Computed values

crystal  symmetry  functional  incompressibility [GPa]
Co2Fe3Nb(PO4)6  R3  r2SCAN+U  139
Pt2LaCaSi2  P-3m1  r2SCAN meta-GGA  96
Sr4P2O  Cmce  r2SCAN+rVV10  54
Sr3Zn3Al2  Cmcm  r2SCAN meta-GGA  36
SnPd9Mn2  P4/mmm  r2SCAN meta-GGA  163
SrCuSi2  P21/m  r2SCAN meta-GGA  76
Ti6As2O  C2/m  r2SCAN meta-GGA  158
NiSiTe  Pca21  r2SCAN meta-GGA  105
Mg7Sc3  C2/m  r2SCAN meta-GGA  46
CaGeN2  Pna21  r2SCAN meta-GGA  107
GaGeSb  P-3m1  r2SCAN+rVV10  58
HgMgTe2  Pmn21  r2SCAN+rVV10  40
Ni5Nb  Cmmm  r2SCAN meta-GGA  226
Al7Ir4La3  C2/m  r2SCAN meta-GGA  111
NiSr2O3Cl  P4/nmm  r2SCAN+U  65
Ca3LiSi2N5  C2/c  r2SCAN meta-GGA  115